Calculated properties

Calculations on an As monovacancy near the interface of Al2O3-capped, In-terminated InAs(001) (2.0 Å from interface 1 toward the InAs bulk, top cation-terminated (001) InAs/Al2O3 boundary, bonds to 4 In) with HISS (remark: one site in one model; one charge is only metastable; includes a wider rearrangement of the stack; the defect moves or rebonds away from this site; a charge may be bound only by the small cell; the same calculation in HSE06 missed its lab check) yield a 0/-1 trap level above the InAs valence band edge of 1.39 eV.